First-principles data

crystal	case	theory	remark	result
a-Ga-Zn-O (cation ratio Ga:Zn = 2:1)	nearest metal to an H on metal at interstitial H (charge -1)	HSE06 ΔSCF on r2SCAN geometries	not checked against measurements; a learned potential made the glass; without the cell's charged background, about 0.2 eV higher per unit of positive charge; some sites include a lasting rearrangement of the glass; most sites probably have a lower form	minimum Zn 2p core-level binding-energy shift over 8 Zn sites (relative to the Zn mean in the defect-free film) -0.38 eV; Zn 2p BE shift vs. the defect-free film's Zn mean (highest of 8 sites occupied by Zn) 0.77 eV
amorphous mixed oxide of indium, gallium and zinc in the atomic proportions 2:3:1	Zn atom (neighbours O at 2.05, 2.10, 2.12 and 2.14 Å; H at 1.74 Å; nearest metal Ga at 2.87 Å; 1.74 Å from the defect) at interstitial H (charge -1; as H on metal; nearest metals Zn at 1.7 Å, Zn at 2.0 Å, In at 2.4 Å, In at 2.8 Å and Ga at 3.6 Å)	r2SCAN ΔSCF	not checked against measurements; a learned potential made the glass; usually not the lowest form at this charge; includes a lasting rearrangement of the glass; without the cell's charged background, about 0.2 eV higher per unit of positive charge	core-electron binding energy shift ΔCEBE of Zn 2p from the Zn mean in the defect-free film -0.15 eV
amorphous In-Ga-Zn oxide (In:Ga:Zn = 1:2:1)	metal with a share of the trapped electrons at an O vacancy holding one H (charge -1; with two electrons trapped on metals)	LAK ΔSCF on r2SCAN geometries	not checked against measurements; a learned potential made the glass; without the cell's charged background, about 0.2 eV higher per unit of positive charge; some sites may ionize in a larger cell; most sites are probably less stable than at charge +1	Zn 2p XPS binding-energy shift from the element's average in the defect-free film (mean over 7 Zn-occupied sites) -0.26 eV; minimum Zn 2p core-level binding-energy shift over 7 Zn sites (relative to the Zn mean in the defect-free film) -0.61 eV; Zn 2p BE shift vs. the defect-free film's Zn mean (highest of 7 sites occupied by Zn) 0.08 eV
a-In-Zn-O (cation ratio In:Zn = 1:3)	Zn atom (with a share of the trapped electrons; neighbours O at 1.88, 1.97 and 2.13 Å; nearest metal In at 2.50 Å; 1.91 Å from the defect) at an O vacancy with one H 3.4 Å away (charge -1; as H on metal; the missing O was bonded to 4 Zn; the metals nearest to the vacant site are In at 1.8 Å, Zn at 1.9 Å, Zn at 1.9 Å, Zn at 2.7 Å and Zn at 3.1 Å)	HSE06 ΔSCF on r2SCAN geometries	not checked against measurements; a learned potential made the glass; it may ionize in a larger cell; metals trap two of the electrons, and in HSE06 such forms are almost never as stable as charge +1; without the cell's charged background, about 0.2 eV higher per unit of positive charge	core-electron binding energy shift ΔCEBE of Zn 2p from the Zn mean in the defect-free film 0.06 eV
a-In-Zn-O (cation ratio In:Zn = 1:5)	Zn atom (with a share of the trapped electrons; neighbours O at 1.95, 1.95 and 2.07 Å; nearest metal In at 2.68 Å; 1.95 Å from the defect) at an O vacancy (charge 0; the missing O was bonded to 2 In and 2 Zn; nearest metals In at 1.2 Å, Zn at 2.0 Å, In at 2.5 Å, Zn at 2.7 Å and Zn at 3.6 Å)	LAK ΔSCF on r2SCAN geometries	not checked against measurements; a learned potential made the glass	core-electron binding energy shift ΔCEBE of Zn 2p from the Zn mean in the defect-free film -0.08 eV
amorphous mixed oxide of indium, gallium and zinc in the atomic proportions 1:1:4	Zn atom (with a share of the trapped electrons; neighbours O at 1.98, 2.04 and 2.13 Å; nearest metal Ga at 2.56 Å; 1.64 Å from the defect) at an O vacancy with one H 2.1 Å away (charge -1; as H on metal; the missing O was bonded to 1 Ga and 2 Zn; the metals nearest to the vacant site are Ga at 1.5 Å, Zn at 1.6 Å, Zn at 1.9 Å, Ga at 3.3 Å and Zn at 3.4 Å)	r2SCAN ΔSCF	not checked against measurements; a learned potential made the glass; it may ionize in a larger cell; metals trap two of the electrons, and in HSE06 such forms are almost never as stable as charge +1; without the cell's charged background, about 0.2 eV higher per unit of positive charge	core-electron binding energy shift ΔCEBE of Zn 2p from the Zn mean in the defect-free film 0.17 eV
amorphous Al2O3 on amorphous InGaZn4O7	Zn atom (bonded to 3 O at 2.03 to 2.10 Å and 1 C at 2.05 Å; bonded to the added C; 1.1 Å into the amorphous InGaZn4O7 from the interface) at C on O's site with added H (charge -1; 1.6 Å into the amorphous InGaZn4O7 from the interface) in a stack	PBEsol ΔSCF on HSE06 geometries	atoms' shifts narrowly missed their lab check; one small model of the interface	Zn 2p core-level shift with respect to the mean binding energy in the interior of a-InGaZn4O7 without the defect -0.43 eV; initial-state contribution to the Zn 2p core-level shift relative to the mean line position inside defect-free amorphous InGaZn4O7 -0.25 eV; core-hole screening part of the zinc 2p XPS peak shift from the mean position inside the defect-free amorphous InGaZn4O7 layer -0.18 eV
amorphous Ga-Zn oxide (Ga:Zn = 1:1)	Zn atom (with a share of the trapped electrons; neighbours O at 1.95, 2.09 and 2.14 Å; H at 2.18 Å; nearest metal Ga at 2.47 Å; 2.08 Å from the defect) at an O vacancy holding one H (charge -1; as H on metal; the missing O was bonded to 2 Ga and 1 Zn; nearest metals Ga at 1.9 Å, Zn at 2.1 Å, Ga at 2.6 Å, Zn at 3.0 Å and Zn at 3.1 Å)	r2SCAN ΔSCF	not checked against measurements; a learned potential made the glass; metals trap two of the electrons; without the cell's charged background, about 0.2 eV higher per unit of positive charge	core-electron binding energy shift ΔCEBE of Zn 2p from the Zn mean in the defect-free film -0.02 eV
a-Ga-Zn-O (cation ratio Ga:Zn = 1:5)	Zn atom (with a share of the trapped electrons; neighbours O at 1.92 and 1.95 Å; nearest metal Zn at 2.48 Å; 1.55 Å from the defect) at an O vacancy (charge 0; the missing O was bonded to 4 Zn; nearest metals Zn at 1.5 Å, Zn at 1.5 Å, Zn at 1.9 Å, Zn at 2.4 Å and Zn at 3.4 Å)	r2SCAN ΔSCF	not checked against measurements; a learned potential made the glass	core-electron binding energy shift ΔCEBE of Zn 2p from the Zn mean in the defect-free film 0.62 eV
amorphous In-Ga-Zn oxide (In:Ga:Zn = 2:1:3)	Zn atom (neighbours O at 1.88, 1.93 and 2.03 Å; H at 1.66 Å; nearest metal Zn at 2.66 Å; 1.66 Å from the defect) at interstitial H (charge -1; as H on metal; nearest metals Zn at 1.7 Å, Zn at 1.8 Å, Zn at 1.9 Å, Ga at 3.5 Å and In at 3.5 Å)	HSE06 ΔSCF on r2SCAN geometries	not checked against measurements; a learned potential made the glass; usually not the lowest form at this charge; includes a lasting rearrangement of the glass; without the cell's charged background, about 0.2 eV higher per unit of positive charge	core-electron binding energy shift ΔCEBE of Zn 2p from the Zn mean in the defect-free film -0.35 eV
non-crystalline SiO2 layer over a non-crystalline InGaZnO4 underlayer	Zn atom (bonded to 4 O at 1.92 to 2.08 Å; 4.5 Å from the defect's centre; 1.4 Å into the amorphous SiO2 from the interface) at an O vacancy with added N (charge +5; 2.1 Å into the amorphous InGaZnO4 from the interface) in a stack	PBEsol ΔSCF on HSE06 geometries	atoms' shifts narrowly missed their lab check; one small model of the interface; includes a wider rearrangement of the stack; an unsure alignment; atoms move off their sites; the passivant doesn't stay bonded at the defect; includes this model's interface dipole	Zn 2p core-level shift with respect to the mean binding energy in the interior of a-InGaZnO4 without the defect 1.64 eV; initial-state contribution to the Zn 2p core-level shift relative to the mean line position inside defect-free amorphous InGaZnO4 1.46 eV; core-hole screening part of the zinc 2p XPS peak shift from the mean position inside the defect-free amorphous InGaZnO4 layer 0.18 eV
amorphous mixed oxide of indium, gallium and zinc in the atomic proportions 1:3:6	Zn atom (neighbours O at 1.91, 1.96 and 2.02 Å; H at 1.67 Å; nearest metal Zn at 2.88 Å; 1.67 Å from the defect) at an O vacancy with one H 2.4 Å away (charge -1; as H on metal; the missing O was bonded to 2 In, 1 Ga and 1 Zn; the metals nearest to the vacant site are In at 1.7 Å, Ga at 1.9 Å, Zn at 2.3 Å, In at 2.6 Å and Zn at 3.4 Å)	LAK ΔSCF on r2SCAN geometries	not checked against measurements; a learned potential made the glass; it may ionize in a larger cell; metals trap two of the electrons, and in HSE06 such forms are almost never as stable as charge +1; without the cell's charged background, about 0.2 eV higher per unit of positive charge	core-electron binding energy shift ΔCEBE of Zn 2p from the Zn mean in the defect-free film -0.24 eV
amorphous In-Ga-Zn oxide (In:Ga:Zn = 10:1:1)	Zn atom (neighbours O at 2.02, 2.05, 2.07, 2.11 and 2.42 Å; H at 1.85 Å; nearest metal Ga at 2.82 Å; 1.85 Å from the defect) at interstitial H (charge -1; as H on metal; nearest metals Zn at 1.9 Å, Ga at 2.0 Å, In at 2.1 Å, In at 3.1 Å and In at 3.1 Å)	LAK ΔSCF on r2SCAN geometries	not checked against measurements; a learned potential made the glass; usually not the lowest form at this charge; without the cell's charged background, about 0.2 eV higher per unit of positive charge	core-electron binding energy shift ΔCEBE of Zn 2p from the Zn mean in the defect-free film 0.37 eV
a-InGaZnO4 cooled at a rate of 270 × 10¹² K/s	Zn atom (neighbours O at 1.93, 2.01 and 2.02 Å; H at 1.65 Å; nearest metal Zn at 2.98 Å; 1.65 Å from the defect) at an O vacancy with one H 4.0 Å away (charge +1; as H on metal; the missing O was bonded to 1 In and 2 Zn; the metals nearest to the vacant site are Zn at 1.8 Å, In at 2.2 Å, Zn at 2.3 Å, In at 2.8 Å and Ga at 3.1 Å)	HSE06 ΔSCF on r2SCAN geometries	not checked against measurements; a learned potential made the glass; includes a lasting rearrangement of the glass; without the cell's charged background, about 0.2 eV higher per unit of positive charge	core-electron binding energy shift ΔCEBE of Zn 2p from the Zn mean in the defect-free film 0.27 eV
amorphous In-Ga-Zn oxide (In:Ga:Zn = 4:2:3)	Zn atom (neighbours O at 1.92, 1.99 and 2.00 Å; H at 1.58 Å; nearest metal In at 3.02 Å; 1.58 Å from the defect) at an O vacancy with one H 3.7 Å away (charge -1; as H on metal; the missing O was bonded to 1 In, 1 Ga and 2 Zn; the metals nearest to the vacant site are Zn at 1.6 Å, In at 2.0 Å, In at 2.2 Å, Zn at 2.3 Å and Ga at 3.0 Å)	LAK ΔSCF on r2SCAN geometries	not checked against measurements; a learned potential made the glass; it may ionize in a larger cell; metals trap two of the electrons, and in HSE06 such forms are almost never as stable as charge +1; without the cell's charged background, about 0.2 eV higher per unit of positive charge	core-electron binding energy shift ΔCEBE of Zn 2p from the Zn mean in the defect-free film -0.13 eV
amorphous mixed oxide of indium, gallium and zinc in the atomic proportions 3:1:1	nearest metal to an H on metal at an O vacancy holding two H (charge 0)	HSE06 ΔSCF on r2SCAN geometries	not checked against measurements; a learned potential made the glass; some sites aren't minima in HSE06; some sites include a lasting rearrangement of the glass	Zn 2p XPS binding-energy shift from the element's average in the defect-free film (mean over 7 Zn-occupied sites) 0.09 eV; minimum Zn 2p core-level binding-energy shift over 7 Zn sites (relative to the Zn mean in the defect-free film) -0.21 eV; Zn 2p BE shift vs. the defect-free film's Zn mean (highest of 7 sites occupied by Zn) 0.51 eV; site-to-site variation (1σ) in the Zn 2p core-level shift across the 7 sites where the atom in question is Zn 0.24 eV
amorphous mixed oxide of indium, gallium and zinc in the atomic proportions 1:1:2	Zn atom (with a share of the trapped electrons; neighbours O at 1.96, 2.01 and 2.10 Å; nearest metal In at 2.75 Å; 1.94 Å from the defect) at an O vacancy with one H 4.3 Å away (charge -1; as H on metal; the missing O was bonded to 2 In and 2 Zn; the metals nearest to the vacant site are In at 1.7 Å, Zn at 1.9 Å, Zn at 2.0 Å, Zn at 2.6 Å and Zn at 3.3 Å)	LAK ΔSCF on r2SCAN geometries	not checked against measurements; a learned potential made the glass; it may ionize in a larger cell; metals trap two of the electrons, and in HSE06 such forms are almost never as stable as charge +1; includes a lasting rearrangement of the glass; without the cell's charged background, about 0.2 eV higher per unit of positive charge	core-electron binding energy shift ΔCEBE of Zn 2p from the Zn mean in the defect-free film -0.28 eV
amorphous mixed oxide of indium, gallium and zinc in the atomic proportions 5:1:6	Zn atom (neighbours O at 1.97, 2.00 and 2.08 Å; H at 1.66 Å; nearest metal Zn at 3.00 Å; 1.66 Å from the defect) at an O vacancy holding one H (charge -1; as H on metal; the missing O was bonded to 1 In, 1 Ga and 2 Zn; nearest metals Ga at 1.5 Å, Zn at 1.9 Å, In at 2.0 Å, Zn at 2.7 Å and Zn at 2.8 Å)	HSE06 ΔSCF on r2SCAN geometries	not checked against measurements; a learned potential made the glass; it may ionize in a larger cell; metals trap two of the electrons, and in HSE06 such forms are almost never as stable as charge +1; without the cell's charged background, about 0.2 eV higher per unit of positive charge	core-electron binding energy shift ΔCEBE of Zn 2p from the Zn mean in the defect-free film 0.06 eV
amorphous mixed oxide of indium, gallium and zinc in the atomic proportions 1:4:1	Zn atom (neighbours O at 1.88, 1.93, 2.04 and 2.09 Å; nearest metal Ga at 2.93 Å; 2.67 Å from the defect) at an O vacancy (charge +2; the missing O was bonded to 2 Ga and 1 Zn; nearest metals Ga at 2.0 Å, Ga at 2.3 Å, Ga at 2.6 Å, Zn at 2.7 Å and In at 3.4 Å)	r2SCAN ΔSCF	not checked against measurements; a learned potential made the glass; includes a lasting rearrangement of the glass; without the cell's charged background, about 0.2 eV higher per unit of positive charge	core-electron binding energy shift ΔCEBE of Zn 2p from the Zn mean in the defect-free film 0.21 eV
a-Ga-Zn-O (cation ratio Ga:Zn = 1:2)	Zn atom (with a share of the trapped electrons; neighbours O at 1.99, 2.03 and 2.10 Å; nearest metal Zn at 2.64 Å; 2.45 Å from the defect) at interstitial H (charge -1; as a hydroxyl; nearest metals Zn at 2.4 Å, Zn at 2.6 Å, Zn at 2.6 Å, Zn at 2.6 Å and Zn at 2.7 Å)	HSE06 ΔSCF on r2SCAN geometries	not checked against measurements; a learned potential made the glass; metals trap two of the electrons, and in HSE06 such forms are almost never as stable as charge +1; includes a lasting rearrangement of the glass; without the cell's charged background, about 0.2 eV higher per unit of positive charge	core-electron binding energy shift ΔCEBE of Zn 2p from the Zn mean in the defect-free film -0.02 eV
non-crystalline Al2O3 layer over a non-crystalline InGaZnO4 underlayer	Zn atom (bonded to 3 O at 1.92 to 2.22 Å and 1 Ga at 2.45 Å; 1.6 Å from the defect's centre; 0.7 Å into the amorphous InGaZnO4 from the interface) at an O vacancy (charge 0; 0.2 Å into the amorphous InGaZnO4 from the interface) in a stack	r2SCAN ΔSCF on HSE06 geometries	atoms' shifts narrowly missed their lab check; one small model of the interface	Zn 2p core-level shift with respect to the mean binding energy in the interior of a-InGaZnO4 without the defect -0.33 eV
alpha-Al2O3	pair made of Zr on the Al site and Zn on the Al site, charge 0, atom: Zn with 6 O at 1.91 to 2.30 Å, part of the defect	PBEsol ΔSCF on r2SCAN geometries	such values missed their lab check, which had only other elements	Zn 2p XPS chemical shift vs. Zn on the Al site (q = -1) 0.68 eV
amorphous mixed oxide of indium, gallium and zinc in the atomic proportions 3:2:1	Zn atom (neighbours O at 1.98, 1.99, 2.01 and 2.01 Å; nearest metal Ga at 3.29 Å; 2.78 Å from the defect) at interstitial H (charge +1; as a hydroxyl; nearest metals Ga at 2.5 Å, In at 2.7 Å, Zn at 2.8 Å, Ga at 3.1 Å and In at 3.1 Å)	HSE06 ΔSCF on r2SCAN geometries	not checked against measurements; a learned potential made the glass; includes a lasting rearrangement of the glass; without the cell's charged background, about 0.2 eV higher per unit of positive charge	core-electron binding energy shift ΔCEBE of Zn 2p from the Zn mean in the defect-free film 0.32 eV
GaAs	pair made of Zn on the Ga site and Si on the Ga site, charge 0, atom: Zn with 4 As at 2.43 to 2.48 Å, part of the defect	r2SCAN ΔSCF	such values missed their lab check, which had only other elements; one k-point can split like atoms by about 0.3 eV	Zn 2p XPS chemical shift vs. Zn on the Ga site (q = -1) 0.29 eV; initial-state component of the Zn 2p XPS chemical shift, referenced to zinc substituting for gallium in the -1 charge state 0.29 eV; final-state contribution to the Zn 2p core-level shift relative to Zn on the Ga site in charge state -1 0.00 eV